Calculated properties

clean TiN(100) slab, reacted SiH2Cl2 (split into ClH2Si (on Ti) and Cl (on Ti)), coverage 0.86 per nm² / r2SCAN on r2SCAN+rVV10 geometries (remark: other products may be lower) / surface work function in the presence of the adsorbate 4.26 eV
bare (111)-oriented copper surface, intact adsorbed MeSH, coverage 1.14 per nm² / r2SCAN on r2SCAN+rVV10 geometries / surface work function in the presence of the adsorbate 3.91 eV
bare (0001)-oriented ruthenium surface, reacted XeF2 (split into Xe (on Ru) and 2 × F (on Ru)), coverage 0.99 per nm² / r2SCAN on r2SCAN+rVV10 geometries (remark: other products may be lower) / surface work function in the presence of the adsorbate 4.76 eV
clean NiAl(110) slab, reacted AsH3 (split into AsH (on Al and Ni) and 2 × H (on Ni)), coverage 1.08 per nm² / r2SCAN on r2SCAN+rVV10 geometries (remark: other products may be lower) / surface work function in the presence of the adsorbate 4.48 eV
0.5 ML O(3-fold hollow)/Mo(110)-(2×1), reacted HCOOH (split into CHO2 (on Mo) and H (on O)), coverage 0.89 per nm² / r2SCAN on r2SCAN+rVV10 geometries (remark: other products may be lower) / surface work function in the presence of the adsorbate 4.56 eV
Si-terminated bare CoSi2(111) surface (outermost trilayer Si-Co-Si), reacted AlEt3 (split into C2H5Al (on Co and Si) and 2 × C2H5 (on Si)), coverage 0.91 per nm² / r2SCAN on r2SCAN+rVV10 geometries (remark: other products may be lower) / surface work function in the presence of the adsorbate 4.59 eV
clean RuAl(110) slab, reacted SF4 (split into FS (on Ru), F (on Al) and 2 × F (on Al and Ru)), coverage 1.00 per nm² / r2SCAN on r2SCAN+rVV10 geometries (remark: other products may be lower) / surface work function in the presence of the adsorbate 5.53 eV
bare (111)-oriented rhodium surface, intact adsorbed Sn(NMe2)4, coverage 1.01 per nm² / r2SCAN on r2SCAN+rVV10 geometries (remark: partly dissociated, with a bond stretched by over 18%; at best metastable, as a reacted form is lower) / surface work function in the presence of the adsorbate 4.09 eV
bare Ir(111), intact adsorbed MoCl5, coverage 0.98 per nm² / r2SCAN on r2SCAN+rVV10 geometries (remark: may be in another magnetic state) / surface work function in the presence of the adsorbate 5.83 eV
clean NiSi(010) (Pnma setting, b the shortest axis), intact adsorbed InMe3, coverage 0.89 per nm² / r2SCAN on r2SCAN+rVV10 geometries (remark: the thin slab distorts; the surface is metastable, as it has a lower form; partly dissociated, with a bond stretched by over 18%; at best metastable, as a reacted form is lower) / surface work function in the presence of the adsorbate 4.49 eV
bare (0001)-oriented cobalt surface, adsorbed atomic O, coverage 1.19 per nm² / r2SCAN on r2SCAN+rVV10 geometries / surface work function in the presence of the adsorbate 5.18 eV
pristine (001) facet of C54-type TiSi2, intact adsorbed SiCl4, coverage 0.64 per nm² / r2SCAN on r2SCAN+rVV10 geometries (remark: the thin slab distorts; the surface is metastable, as it has a lower form; at best metastable, as a reacted form is lower) / surface work function in the presence of the adsorbate 3.42 eV